Simulation summary

1. alpha-quartz silicon dioxide [P3_221, #154], selenium-for-oxygen substitution (Se_O), spin magnetic moments of 1 and 0 μB in charge states -1 and -2, respectively, metastable in charge state -2: hybrid DFT (HSE06) (remark: one charge is never the lowest (negative U); it has rearranged away from the named sites; one vibration describes it poorly; such values missed their lab check) Huang–Rhys factor S for relaxation in charge state -1 from the geometry of charge state -2 160, effective vibrational energy ħΩ of the charge -1 state along the -1/-2 configuration coordinate 18 meV, Huang–Rhys factor S for relaxation in charge state -2 from the geometry of charge state -1 72, effective vibrational energy ħΩ of the charge -2 state along the -1/-2 configuration coordinate 21 meV, photoluminescence linewidth at 0 K for recombination of a valence-band hole with the defect in charge state -2 0.51 eV
2. aluminium nitride, sodium interstitial defect (Na_i), [defect] = 1×10²⁰ cm⁻³, q = +1, ignoring scattering from mobile carriers: r²SCAN + T-matrix and Boltzmann transport (remark: this method missed its lab check on dopants that give free carriers; the defect's scattering is probably a little low) average phonon-defect scattering rate at 2 THz 0.23 ns⁻¹, average phonon-defect scattering rate at 3 THz 1.2 ns⁻¹, average phonon-defect scattering rate at 4 THz 4.0 ns⁻¹, average phonon-defect scattering rate at 6 THz 28 ns⁻¹, average phonon-defect scattering rate at 8 THz 100 ns⁻¹, average phonon-defect scattering rate at 12 THz 160 ns⁻¹
3. 2H-MoS2 (P63/mmc) with a substitutional As_S density of 3.7×10²⁰ cm⁻³ (1% of the S sublattice), neutral dopants periodically arranged in the layered bulk, cell fixed to the undoped r2SCAN+rVV10 one, spin-orbit interaction omitted: LAK on r²SCAN+rVV10 geometries (remark: the same calculation in HSE06 missed its lab check) theoretical Eg(doped) − Eg(undoped), taken between host-like band edges -0.031 eV
4. isolated neutral Be–V atom pair, lowest-energy state found, separate α and β spatial orbitals: scalar-relativistic ωB97M-V (remark: unlike r2SCAN's) twice the total spin projection (2S_z) at 1.3 Å 1, twice the total spin projection (2S_z) at 1.5 Å 3
5. fourth transition state in the aqueous cleavage of the Ge-Ge bond of GeF3-GeH3 (a cluster model of germanium) by HF2⁻, 3 further explicit waters, etchant at 1 mol/L, associative path; at this point: 2 H transfers: B3LYP-D4/C-PCM r(Ge–Ge_leaving) 5.387 angstrom, imaginary-mode frequency νi (magnitude) 536 1/cm
6. zinc-blende GeSi [F-43m], Zn on Ge's site, ordered model, charge -2, no free-carrier scattering, 1e20 defects/cm³: r²SCAN + T-matrix and Boltzmann transport (remark: this method missed its lab check on dopants that give free carriers; the real, disordered material conducts heat much less well) average phonon-defect scattering rate at 0.5 THz 0.0054 ns⁻¹, average phonon-defect scattering rate at 1 THz 0.084 ns⁻¹, average phonon-defect scattering rate at 1.5 THz 0.45 ns⁻¹, average phonon-defect scattering rate at 2 THz 2.0 ns⁻¹, average phonon-defect scattering rate at 3 THz 36 ns⁻¹, average phonon-defect scattering rate at 4 THz 28 ns⁻¹
7. Y,Gd-codoped t-HfO2 (P42/nmc) with 6.25% Y and 6.25% Gd on the cation sublattice and 3.12% of O sites vacant for charge compensation, zero stress, one Hf28Y2Gd2O62 special quasirandom structure (SQS): DFT-PBEsol (remark: not checked against measurements; the tetragonal cell is distorted, and is tetragonal only on average) shortest edge length of the pseudo-cubic unit cell 5.103 angstrom, intermediate edge length of the pseudocubic cell 5.106 angstrom, longest pseudocubic lattice constant 5.128 angstrom
8. H_i in a-In-Ga-Zn-O (In:Ga:Zn = 3:2:1), +1 charge state, OH with O bonded to Ga (1.95 Å) and In×2 (2.20/2.35 Å), d(H···O) = 1.9 Å to the next O: DFT (r2SCAN) (remark: a learned potential made the glass; this method's wavenumbers just missed their lab check) harmonic wavenumber of the O–H stretching mode 3292 1/cm, length of the O–H bond 0.990 angstrom, Bader charge of the hydrogen atom 0.62 e